Relaxed structures from a DFT study of the reaction AsH3(g) → AsH2* + H* (dissociative adsorption; AsH2 goes to the Ga atom and H to the As atom) at two bonded surface atoms (bare Ga and bare As) on clean GaAs(110), strained by −3.0% in its plane

They can include metastable forms and reference structures, such as a clean host or a free molecule. Learned potentials proposed many of the starting structures, and made any amorphous part.

A slab (As31Ga30H15), relaxed in r2SCAN+rVV10 with the first 24 atoms held:
76
Lattice="11.6212 0 0 0 10.9565 0 0 0 25" pbc="T T F"
H 0 0.875 6
H 3.874 0.875 6
H 7.747 0.875 6
H 1.937 3.256 6.033
H 5.811 3.256 6.033
H 9.684 3.256 6.033
H 0 6.354 6
H 3.874 6.354 6
H 7.747 6.354 6
H 1.937 8.734 6.033
H 5.811 8.734 6.033
H 9.684 8.734 6.033
Ga 0 0 7.303
Ga 3.874 0 7.303
Ga 7.747 0 7.303
As 1.937 4.109 7.303
As 5.811 4.109 7.303
As 9.684 4.109 7.303
Ga 0 5.478 7.303
Ga 3.874 5.478 7.303
Ga 7.747 5.478 7.303
As 1.937 9.587 7.303
As 5.811 9.587 7.303
As 9.684 9.587 7.303
As 3.874 1.271 9.336
As 7.748 1.268 9.339
As 11.62 1.269 9.336
Ga 1.936 2.685 9.296
Ga 5.812 2.686 9.299
Ga 9.683 2.686 9.297
As 0.001 6.747 9.339
As 3.874 6.738 9.346
As 7.747 6.746 9.339
Ga 1.941 8.159 9.294
Ga 5.807 8.158 9.294
Ga 9.683 8.159 9.293
Ga 0.002 5.411 11.345
Ga 7.747 5.411 11.346
Ga 3.876 10.886 11.336
Ga 7.746 10.879 11.338
Ga 11.616 10.876 11.331
As 1.936 3.984 11.367
As 5.813 3.985 11.372
As 9.686 3.988 11.368
Ga 3.875 5.405 11.359
As 1.937 9.461 11.364
As 5.809 9.456 11.367
As 9.681 9.452 11.368
As 0 1.266 13.349
As 3.88 1.288 13.353
As 7.743 1.279 13.354
As 0.005 6.746 13.381
As 3.871 6.735 13.387
As 7.744 6.748 13.379
Ga 1.932 2.703 13.471
Ga 5.812 2.723 13.492
Ga 9.686 2.698 13.469
Ga 1.948 8.178 13.468
Ga 5.8 8.174 13.476
Ga 9.686 8.173 13.48
Ga 7.736 4.993 15.017
Ga 11.619 4.982 15.011
Ga 3.888 10.504 14.989
Ga 7.768 10.496 14.991
Ga 11.614 10.489 14.995
Ga 3.853 5.139 15.195
As 1.927 3.759 15.677
As 5.798 3.796 15.7
As 9.677 3.779 15.691
As 1.947 9.3 15.677
As 5.826 9.299 15.683
As 9.689 9.273 15.699
As 3.61 6.473 17.451
H 2.218 6.736 17.947
H 4.281 7.717 17.961
H 4.037 5.535 18.552

A slab (As31Ga30H15), relaxed in r2SCAN+rVV10 with the first 24 atoms held:
76
Lattice="11.6212 0 0 0 10.9565 0 0 0 25" pbc="T T F"
H 0 0.875 6
H 3.874 0.875 6
H 7.747 0.875 6
H 1.937 3.256 6.033
H 5.811 3.256 6.033
H 9.684 3.256 6.033
H 0 6.354 6
H 3.874 6.354 6
H 7.747 6.354 6
H 1.937 8.734 6.033
H 5.811 8.734 6.033
H 9.684 8.734 6.033
Ga 0 0 7.303
Ga 3.874 0 7.303
Ga 7.747 0 7.303
As 1.937 4.109 7.303
As 5.811 4.109 7.303
As 9.684 4.109 7.303
Ga 0 5.478 7.303
Ga 3.874 5.478 7.303
Ga 7.747 5.478 7.303
As 1.937 9.587 7.303
As 5.811 9.587 7.303
As 9.684 9.587 7.303
As 0 1.268 9.339
As 3.873 1.268 9.338
As 7.748 1.268 9.338
Ga 1.937 2.684 9.297
Ga 5.811 2.684 9.296
Ga 9.684 2.684 9.297
As 0.001 6.747 9.338
As 3.874 6.744 9.341
As 7.747 6.746 9.339
Ga 1.938 8.161 9.296
Ga 5.809 8.161 9.297
Ga 9.684 8.16 9.294
Ga 0.001 5.41 11.342
Ga 3.874 5.405 11.347
Ga 7.746 5.41 11.345
Ga -0.001 10.88 11.338
Ga 3.872 10.883 11.339
Ga 7.749 10.878 11.335
As 1.935 3.983 11.37
As 5.812 3.982 11.368
As 9.684 3.986 11.368
As 1.937 9.456 11.37
As 5.809 9.458 11.371
As 9.685 9.453 11.368
As 3.869 1.28 13.357
As 7.75 1.272 13.353
As 11.62 1.272 13.359
As 0.001 6.749 13.373
As 3.875 6.744 13.375
As 7.744 6.749 13.377
Ga 1.93 2.708 13.482
Ga 5.813 2.699 13.473
Ga 9.684 2.704 13.475
Ga 1.941 8.179 13.484
Ga 5.807 8.183 13.486
Ga 9.683 8.178 13.483
Ga -0.001 4.999 15.012
Ga 7.744 4.996 15.013
Ga 3.868 10.496 14.999
Ga 7.758 10.493 14.998
Ga 11.617 10.486 15
Ga 3.872 5.032 15.064
As 1.931 3.785 15.697
As 5.814 3.771 15.686
As 9.684 3.787 15.696
As 1.935 9.284 15.697
As 5.813 9.302 15.694
As 9.684 9.274 15.699
H 4.04 6.579 16.577
As 4.545 6.545 18.032
H 3.707 5.311 18.334
H 3.411 7.468 18.448

A slab (As31Ga30H15), relaxed in r2SCAN+rVV10 with the first 24 atoms held:
76
Lattice="11.6212 0 0 0 10.9565 0 0 0 25" pbc="T T F"
H 0 0.875 6
H 3.874 0.875 6
H 7.747 0.875 6
H 1.937 3.256 6.033
H 5.811 3.256 6.033
H 9.684 3.256 6.033
H 0 6.354 6
H 3.874 6.354 6
H 7.747 6.354 6
H 1.937 8.734 6.033
H 5.811 8.734 6.033
H 9.684 8.734 6.033
Ga 0 0 7.303
Ga 3.874 0 7.303
Ga 7.747 0 7.303
As 1.937 4.109 7.303
As 5.811 4.109 7.303
As 9.684 4.109 7.303
Ga 0 5.478 7.303
Ga 3.874 5.478 7.303
Ga 7.747 5.478 7.303
As 1.937 9.587 7.303
As 5.811 9.587 7.303
As 9.684 9.587 7.303
As 0 1.263 9.342
As 3.876 1.262 9.342
As 7.743 1.273 9.335
Ga 1.94 2.675 9.276
Ga 5.805 2.688 9.298
Ga 9.684 2.681 9.295
As 7.746 6.742 9.341
As 0.001 6.756 9.332
Ga 1.949 8.16 9.297
Ga 5.807 8.157 9.292
Ga 9.677 8.159 9.291
As 3.876 6.734 9.36
As 1.944 4.004 11.318
Ga 11.615 5.412 11.328
Ga 3.884 10.867 11.34
Ga 7.739 10.895 11.338
Ga 11.618 10.86 11.336
As 5.809 3.987 11.368
As 9.683 3.99 11.364
Ga 3.888 5.426 11.402
Ga 7.742 5.413 11.355
As 1.942 9.446 11.379
As 5.819 9.446 11.367
As 9.667 9.46 11.357
Ga 1.948 2.634 13.324
As 11.616 6.786 13.34
As 3.908 1.262 13.362
As 7.728 1.297 13.353
As 11.609 1.259 13.355
As 7.734 6.734 13.399
Ga 9.68 2.699 13.459
Ga 5.801 2.76 13.499
As 3.883 6.692 13.47
Ga 1.986 8.17 13.499
Ga 5.785 8.172 13.481
Ga 9.657 8.189 13.466
Ga 7.71 4.979 15.05
Ga 11.452 5.071 14.978
Ga 0.003 10.468 14.991
Ga 3.893 10.476 15.01
Ga 7.755 10.504 14.98
As 1.985 4.08 15.296
Ga 4.047 5.447 15.593
As 5.79 3.766 15.72
As 9.656 3.752 15.716
As 1.942 9.291 15.706
As 5.839 9.286 15.693
As 9.68 9.279 15.683
H 1.778 3.068 16.399
H 2.292 6.431 17.709
As 3.785 6.71 17.669
H 4.08 5.419 18.43

A slab (As31Ga30H15), relaxed in r2SCAN+rVV10 with the first 24 atoms held:
76
Lattice="11.6212 0 0 0 10.9565 0 0 0 25" pbc="T T F"
H 0 0.875 6
H 3.874 0.875 6
H 7.747 0.875 6
H 1.937 3.256 6.033
H 5.811 3.256 6.033
H 9.684 3.256 6.033
H 0 6.354 6
H 3.874 6.354 6
H 7.747 6.354 6
H 1.937 8.734 6.033
H 5.811 8.734 6.033
H 9.684 8.734 6.033
Ga 0 0 7.303
Ga 3.874 0 7.303
Ga 7.747 0 7.303
As 1.937 4.109 7.303
As 5.811 4.109 7.303
As 9.684 4.109 7.303
Ga 0 5.478 7.303
Ga 3.874 5.478 7.303
Ga 7.747 5.478 7.303
As 1.937 9.587 7.303
As 5.811 9.587 7.303
As 9.684 9.587 7.303
As 0.001 1.263 9.343
As 3.876 1.261 9.342
As 7.742 1.273 9.334
Ga 1.94 2.676 9.278
Ga 5.805 2.688 9.296
Ga 9.684 2.681 9.295
As 7.745 6.743 9.342
As 0.002 6.755 9.331
Ga 1.949 8.159 9.296
Ga 5.806 8.157 9.293
Ga 9.679 8.158 9.289
As 3.876 6.734 9.363
As 1.944 4.01 11.319
Ga 11.614 5.415 11.329
Ga 0 10.86 11.337
Ga 3.881 10.862 11.338
Ga 7.743 10.886 11.331
As 5.808 3.989 11.364
As 9.68 3.996 11.361
Ga 3.888 5.431 11.412
Ga 7.739 5.418 11.358
As 1.942 9.439 11.382
As 5.819 9.444 11.369
As 9.672 9.456 11.357
As 7.736 1.291 13.338
As 11.61 1.273 13.348
Ga 1.952 2.648 13.328
As 11.614 6.785 13.344
As 3.9 1.26 13.356
As 7.733 6.731 13.407
Ga 5.805 2.74 13.478
Ga 9.678 2.705 13.454
As 3.886 6.692 13.491
Ga 1.983 8.166 13.508
Ga 5.786 8.174 13.489
Ga 9.656 8.189 13.469
Ga 7.711 4.963 15.05
Ga 11.457 5.068 14.982
Ga 3.878 10.48 15.009
Ga 7.748 10.512 14.978
Ga 11.607 10.486 14.983
As 1.995 4.091 15.309
Ga 4.092 5.426 15.604
As 5.807 3.719 15.7
As 9.662 3.746 15.716
As 1.918 9.305 15.703
As 5.831 9.301 15.695
As 9.673 9.287 15.682
H 1.776 3.067 16.399
H 3.705 7.81 17.394
As 3.883 6.374 17.837
H 5.39 6.535 17.939

A slab (As31Ga30H15), relaxed in r2SCAN+rVV10 with the first 24 atoms held:
76
Lattice="11.6212 0 0 0 10.9565 0 0 0 25" pbc="T T F"
H 0 0.875 6
H 3.874 0.875 6
H 7.747 0.875 6
H 1.937 3.256 6.033
H 5.811 3.256 6.033
H 9.684 3.256 6.033
H 0 6.354 6
H 3.874 6.354 6
H 7.747 6.354 6
H 1.937 8.734 6.033
H 5.811 8.734 6.033
H 9.684 8.734 6.033
Ga 0 0 7.303
Ga 3.874 0 7.303
Ga 7.747 0 7.303
As 1.937 4.109 7.303
As 5.811 4.109 7.303
As 9.684 4.109 7.303
Ga 0 5.478 7.303
Ga 3.874 5.478 7.303
Ga 7.747 5.478 7.303
As 1.937 9.587 7.303
As 5.811 9.587 7.303
As 9.684 9.587 7.303
As 0.001 1.263 9.342
As 3.876 1.261 9.342
As 7.742 1.272 9.336
Ga 1.94 2.676 9.277
Ga 5.805 2.688 9.297
Ga 9.684 2.681 9.296
As 7.745 6.744 9.34
As 0.002 6.756 9.331
Ga 1.949 8.16 9.298
Ga 5.806 8.156 9.292
Ga 9.678 8.158 9.288
As 3.876 6.733 9.364
As 1.945 4.011 11.315
Ga 11.615 5.417 11.331
Ga 3.883 10.861 11.337
Ga 7.741 10.885 11.334
Ga 11.62 10.856 11.332
As 5.808 3.993 11.363
As 9.68 3.998 11.36
Ga 3.888 5.434 11.417
Ga 7.74 5.42 11.355
As 1.943 9.438 11.385
As 5.818 9.439 11.371
As 9.669 9.454 11.357
As 3.908 1.265 13.35
As 7.734 1.293 13.341
As 11.604 1.268 13.34
Ga 1.949 2.635 13.313
As 11.618 6.786 13.348
As 7.735 6.733 13.405
Ga 9.678 2.705 13.451
Ga 5.808 2.753 13.481
As 3.881 6.684 13.503
Ga 1.986 8.17 13.516
Ga 5.781 8.166 13.491
Ga 9.658 8.189 13.47
Ga 7.714 4.967 15.047
Ga 11.456 5.064 14.981
Ga 3.883 10.49 15.005
Ga 7.755 10.512 14.979
Ga 11.615 10.49 14.982
As 1.982 4.059 15.301
Ga 4.061 5.403 15.618
As 5.809 3.729 15.707
As 9.66 3.744 15.715
As 1.928 9.319 15.708
As 5.833 9.306 15.69
As 9.68 9.289 15.682
H 1.754 3.029 16.383
H 2.403 6.965 17.476
H 4.489 7.572 17.616
As 3.709 6.293 17.855
